First-principles data

crystal, symmetry, method, result
AuS2, Pa-3, r2SCAN+SOC, density of states within about 0.4 eV of the Fermi level 0.411 states/eV per atom
HfV3Si2C6, P3m1, DFT-PBEsol, density of states within about 0.4 eV of the Fermi level 0.516 states/eV per atom; shear modulus (Hill average) 55.95 GPa; Young's modulus (Hill average) 153.5 GPa; elastic constant C11 332.6 GPa; elastic constant C12 131.9 GPa; elastic constant C13 134.4 GPa
TaMo2CrN2, P4mm, DFT (LDA), density of states within about 0.4 eV of the Fermi level 0.519 states/eV per atom; spin polarisation near the Fermi level 22.96 %; largest spin moment on one atom 2.022 μB
ZrZnAl2, Cmmm, HLE17, density of states within about 0.4 eV of the Fermi level 0.268 states/eV per atom